Calculated properties

- β-Si3N4(0001) with 6.0 NH2 and 6.0 NH per nm², N atom (in C12H30HfN3; bonded to 2 C and Hf; accepting an H bond from N; one of 3 alike) of the adsorbed product of the step N-H* + Hf(NEt2)4 → N-Hf(NEt2)3* + HNEt2, coverage 0.67 per nm²: r²SCAN on r²SCAN+rVV10 geometries (remark: the product may have lower forms) net Bader charge of the nitrogen atom in the ground state -1.28 e, Bader atomic charge q(N) in the core-hole final state, hole charge counted -1.20 e, extra electrons in the adsorbate's Bader volumes with the core hole relative to the ground state (overestimate of charge transfer) 0.16, initial-state ΔBE(N 1s) range across like atoms (max − min) 0.22 eV
- amorphous SiO2 with 4.1 OH per nm², N atom (in a molecule with no bond to the surface; bonded to 2 C; accepting an H bond from O) of intact adsorbed pyridine, coverage 0.69 per nm²: r²SCAN on r²SCAN+rVV10 geometries (remark: one small patch, and a learned potential made the glass; the surface is metastable, as it has a lower form) net Bader charge of the nitrogen atom in the ground state -1.35 e, Bader atomic charge q(N) in the core-hole final state, hole charge counted -1.20 e, extra electrons in the adsorbate's Bader volumes with the core hole relative to the ground state (overestimate of charge transfer) 0.12
- hexagonal GaN, (F_i + Ge_Ga) complex, charge 0, atom: N with 1 Ge at 1.92 Å and 3 Ga at 1.98 Å, 1.9 Å from the defect: DFT (r2SCAN) net Bader charge on N in the ground state -1.60 e, change in N Bader charge relative to the perfect crystal 0.01 e
- AlN(10-10) with one NH2 on each surface Al atom and one H on each surface N atom, surface N atom (bonded to 3 Al, and to Al of the adsorbate; 1.7 Å below the adsorbate-free surface's top heavy atom) beside the adsorbed product of the step N-H* + AlEt3 → N-AlEt2* + C2H6, coverage = 1.08/nm2: r²SCAN on r²SCAN+rVV10 geometries (remark: the product may have lower forms) net Bader charge of the nitrogen atom in the ground state -2.41 e, Bader atomic charge q(N) in the core-hole final state, hole charge counted -1.78 e
- RuAl(110) (clean surface), N atom (bonded to 3 C, and to Ru of the surface) of intact adsorbed NMe3, coverage = 1.00/nm2: r²SCAN on r²SCAN+rVV10 geometries net Bader charge of the nitrogen atom in the ground state -1.07 e, Bader atomic charge q(N) in the core-hole final state, hole charge counted -1.12 e, extra electrons in the adsorbate's Bader volumes with the core hole relative to the ground state (overestimate of charge transfer) 0.35